Q: What does HSE06 hybrid DFT give for Ti3IrO [I4/mcm]?
A: The DOS within ~0.4 eV of EF is 0.458 states/eV per atom.

Q: What does GGA-PBEsol give for a (111)-oriented AuCu3-type YbTl₃ surface (10.9 Å slab)?
A: The specific surface energy is 0.55 J/m².

Q: What does HSE06 hybrid DFT give for a (112̄0)-oriented chromium gallium carbide surface [R3̄m, no. 166] (8.5 Å slab)?
A: The DOS within ~0.2 eV of EF is 0.236 states/eV per atom, the near-EF spin polarization is -5.76 % and the maximum atom-resolved spin moment is 2.760 Bohr magnetons.

Q: What does rVV10 give for S substituting for Se in AgSe₂NbO₇ [Cmcm, no. 63] (1-in-8 replacement)?
A: The energy of substitution is -0.81 eV.

Q: What does GGA-PBEsol give for La₄Al₃O₁₀ [I4/mmm, no. 139]?
A: The formation energy from the elements is -3.32 eV atom⁻¹.

Q: What does GGA-PBEsol give for KLi₂AsBr₆ [R3̄, no. 148]?
A: The elastic-constant Debye temperature TD is 160.4 K.

Task: estimate the r2SCAN meta-GGA result for a (001)-oriented Mo₂VO₆ surface [P4₂/mnm, no. 136] (16.6 Å slab) (remark: doubtful: the cell's symmetry or starting geometry may have kept it from a lower structure).
Answer: DOS within ~0.2 eV of EF 0.278 states/eV per atom, near-EF spin polarization 25.57 % and maximum atom-resolved spin moment 1.282 Bohr magnetons

Q: What does HISS give for a sheet of USb₂O₆ [C2/m, no. 12] (thickness of 2 layers)?
A: The CBM depth below vacuum is 2.98 eV.

Q: What does r2SCAN meta-GGA give for the (111) surface of Cu2P [Fm-3m] (15.6 Å film)?
A: The E_vac − EF is 4.90 eV.

Task: estimate the r²SCAN+SOC result for neutral interstitial Sr in Sr₄Bi₂Sb [I4̄2d, no. 122] (28-atom supercell, referenced to the pure elements) (remark: doubtful: it includes the strain energy of another functional's geometry).
Answer: ΔEf 0.70 eV

Q: What does HSE03 give for C substituting for B (3-fold site) in Nb₃B₄ [C2/m, no. 12] (1-in-20 replacement)?
A: The DOS within ~0.4 eV of EF is 0.276 states/eV per atom.

Task: estimate the HSE06 hybrid DFT result for a (112̄0)-oriented BaFeTeO₆ surface [P312, no. 149] (7.6 Å slab) (remark: doubtful: the k-mesh, or the interpolation on it, may be too coarse).
Answer: E_vac − E_VBM 7.50 eV